Simulation summary

- amorphous SiO₂ with a monoclinic HfO₂(001) overlayer, Hf atom (bonded to 7 O at 2.05 to 2.23 Å; 6.3 Å into the monoclinic HfO2 from the interface) in a stack: HSE06 ΔSCF (remark: atoms' shifts narrowly missed their lab check; one small model of the interface; the frozen core made Hf's shifts 21% too large in test molecules) Hf 4f core-electron binding energy (CEBE) minus its mean inside the monoclinic HfO₂ -0.09 eV
- monoclinic HfO2 (space group P21/c), F on O's site next to Mg on Hf's site, charge -1, on the O site with 3 Hf at 2.04 to 2.14 Å, atom: Hf with 6 O at 2.03 to 2.22 Å and 1 F at 2.13 Å, 2.1 Å from the defect: r²SCAN ΔSCF (remark: such values missed their lab check, which had only other elements; the frozen core may make Hf's shifts 10 to 20% too large) EB(Hf 4f) − EB(Hf 4f, perfect crystal) 0.15 eV, initial-state Hf 4f binding-energy shift with respect to the pristine crystal 0.12 eV, final-state contribution to the Hf 4f core-level shift relative to the perfect crystal 0.03 eV
- ordered Hf₀.₅Zr₀.₅O₂ (space group No. 7), hydrogen interstitial defect next to an aluminum-for-zirconium substitution, polar orthorhombic phase, Hf and Zr in alternate (001) planes, charge -2, atom: Hf with 1 H at 1.99 Å and 7 O at 2.03 to 2.36 Å, 2.0 Å from the defect: PBEsol ΔSCF on r²SCAN geometries (remark: such values missed their lab check, which had only other elements; the frozen core may make Hf's shifts 10 to 20% too large) EB(Hf 4f) − EB(Hf 4f, perfect crystal) -0.48 eV
- amorphous HfO₂ capacitor with TiN(001) electrodes and 5.2 excess O atoms per nm², Hf atom (bonded to 5 O at 2.00 to 2.14 Å and 1 F at 2.06 Å; bonded to the added F; 3.1 Å into the amorphous HfO2 from the electrode's outer plane) at interstitial F (2.5 Å into the amorphous HfO2 from the electrode's outer plane) in a stack: r²SCAN ΔSCF (remark: atoms' shifts narrowly missed their lab check; one small model of the interface; the stack has a lower, rebuilt form; includes a wider rearrangement of the stack; atoms move off their sites; the shift's zero is unsure by a few tenths of an eV; the frozen core made Hf's shifts 21% too large in test molecules) shift in the hafnium 4f core-electron binding energy from its mean between 3 and 5.5 Å from the metal in defect-free amorphous HfO₂ -0.11 eV
- orthorhombic Hf₀.₅Zr₀.₅O₂(100) slab supported on non-crystalline SiO₂, Hf atom (bonded to 7 O at 2.04 to 2.28 Å; 2.5 Å from the defect's centre; 1.4 Å into the orthorhombic Hf0.5Zr0.5O2 from the interface) at an O vacancy (charge 0; 0.7 Å into the amorphous SiO2 from the interface) in a stack: PBEsol ΔSCF on HSE06 geometries (remark: atoms' shifts narrowly missed their lab check; one small model of the interface; the alloy is an ordered stand-in; atoms move off their sites; the frozen core made Hf's shifts 21% too large in test molecules) Hf 4f core-level shift relative to the same atom in the defect-free structure -0.18 eV, Hf 4f binding-energy shift excluding final-state screening, vs. the same atom with no defect -0.20 eV, final-state contribution to the Hf 4f core-level shift relative to the same atom without the defect 0.02 eV